O-vacancy defect near the interface of an amorphous La2O3 film on amorphous HfO2, distance to interface 1 = 4.9 Å, in a-La2O3, La coordination number 4 by TASK (remark: one site in one model; shallow levels aren't counted; the defect moves or rebonds away from this site; a lower structure may be missing) → stable charge state at the VBM of amorphous La2O3 2 e, defect charge state with the Fermi level at the conduction band edge of amorphous La2O3 -2 e